PET-OMat-S (machine-learned potential) predicts that cubic Li$_{3}$Au [Fm$\bar{3}$m] (remark: without LO-TO splitting) has a maximum zone-center phonon frequency (no LO-TO splitting) of 363 cm^-1.
PET-OMat-S (machine-learned potential) gives rhombohedral Mn$_{2}$NiLiSb$_{2}$ [R3m] (remark: without LO-TO splitting) a maximum zone-center phonon frequency (no LO-TO splitting) of 462 cm^-1.
MACE-MPA-0 (machine-learned potential) gives tetragonal Zr$_{5}$C$_{2}$N$_{3}$ [I4/mmm] (remark: without LO-TO splitting) a maximum zone-center phonon frequency (no LO-TO splitting) of 533 cm^-1.
PET-OMat-S (machine-learned potential) predicts that MgMnO2 [R-3m] (remark: not the ground state; without LO-TO splitting) has a maximum zone-center phonon frequency (no LO-TO splitting) of 510 cm^-1.
PET-OMat-S (machine-learned potential) gives MnFe2Ni9 [P4/mmm] (remark: without LO-TO splitting) a maximum zone-center phonon frequency (no LO-TO splitting) of 283 cm^-1.
PET-OMAD-S (machine-learned potential) predicts that hexagonal TiNbN$_{2}$ [P$\bar{6}$m2] (remark: without LO-TO splitting) has a maximum zone-center phonon frequency (no LO-TO splitting) of 626 cm^-1.
SevenNet-0 (machine-learned potential) predicts that RuCoNiSi6 [I4mm] (remark: without LO-TO splitting) has a maximum zone-center phonon frequency (no LO-TO splitting) of 361 cm^-1.
PET-OMAD-S (machine-learned potential) predicts that tetragonal ZrTa$_{3}$Si$_{4}$C$_{8}$ [I$\bar{4}$m2] (remark: without LO-TO splitting) has a maximum zone-center phonon frequency (no LO-TO splitting) of 770 cm^-1.